Calculations on LuPtP in P-62m with DFT-r2SCAN yield an average volume per atom of 17 A^3/atom.
With r²SCAN+rVV10, we obtain for Cs2CaHfTe4 in I-42m an average volume per atom of 41 A^3/atom.
Calculations on La2Pt2In in P4/mbm with DFT-r2SCAN yield a G of 31 GPa and a Young's modulus E of 83 GPa.
Calculations on GeVO₄ in Cc with r²SCAN+U yield a theoretical density of 5.49 g/cm^3 and a formation energy ΔEcp relative to the most competing phases of 41 meV/atom.